First-principles data

formula	space group	system	method	remark	interatomic distance of the most elongated Si-O neighbor pair at 17.5% applied shear strain [Å]	interatomic distance of the most elongated Si-O neighbor pair at 21% applied shear strain [Å]	interatomic distance of the most elongated Si-O neighbor pair at 24.5% applied shear strain [Å]	interatomic distance of the most elongated Si-O neighbor pair at 28% applied shear strain [Å]	interatomic distance of the most elongated Si-O neighbor pair at 29.8% applied shear strain [Å]	interatomic distance of the most elongated Si-O neighbor pair at 31.5% applied shear strain [Å]
SiO2	P3_121	α-quartz structure, (01-11)[2-1-10] shear, all other stress components relaxed	DFT (r2SCAN)	the indices depend on the axes' setting, which may be turned 180° about c from the usual one	1.631	1.639	1.649	1.661	1.668	1.677